Sc4PAsSb2 (P2/m) | r2SCAN+SOC | density of states within about 0.4 eV of the Fermi level 0.189 states/eV per atom
Cu2Sc2SeSTe2 (C2, No. 5) | DFT-r2SCAN | mean distance from the Sc site to its 4 nearest neighbours 2.769 Å
KIrSe2 (P-3m1, No. 164) | PBEsol0 | theoretical smallest direct gap 2.830 eV | shear modulus (Hill average) 39.06 GPa | Young's modulus (Hill average) 98.68 GPa | elastic constant C11 151.9 GPa | elastic constant C12 52.48 GPa | elastic constant C13 36.13 GPa
TiV2Ru (F-43m), at 3 GPa | WC | density of states within about 0.2 eV of the Fermi level 1.137 states/eV per atom | mean Fermi velocity 3.816 10⁵ m/s
TiRu2RhAl2 (Cmmm, No. 65), uniaxial strain ∥ [010]: +2.4%, transverse dimensions constant | DFT-HSE06 (remark: without LO-TO splitting) | highest zone-center phonon 329 cm-1
Mg4Se3O5 (R3, No. 146) | DFT (LDA) (remark: doubtful: it includes the strain energy of another functional's geometry) | energy of mixing from MgO2 and MgSe2 in the Pa-3 structure 89.41 meV/atom
RbSrCO3F (P-6m2, No. 187), (10-10)-plane biaxial strain: +1% | MS0 | theoretical smallest direct gap 4.792 eV
ordered InSe2.5S0.5 (P1, No. 1), under uniaxial strain of +2% in the [001] direction | DD-r2SCANH | theoretical band gap 1.6 eV
TiPtCu (P4/nmm, No. 129) | PET-MAD-S 1.6 (machine-learned potential) | volume 15 Å³/atom
gamma-Mg2SiO4, (001)-plane biaxial strain: -3.6% | DFT-PBEsol | energy relative to the unstrained cell 30.50 meV/atom | mean in-plane stress, positive in tension -15.40 GPa
Ti2TaNi (P4/mmm, No. 123) | PET-OMat-S (machine-learned potential) | shear modulus (Hill average) 50.97 GPa | Young's modulus (Hill average) 137.4 GPa | elastic constant C11 223.5 GPa | elastic constant C12 98.65 GPa | elastic constant C13 132.5 GPa | elastic constant C33 177.6 GPa
ordered Zr0.75Ti0.25S2 (R-3m, No. 166), at 8 GPa | r2SCANh | theoretical band gap 0.4 eV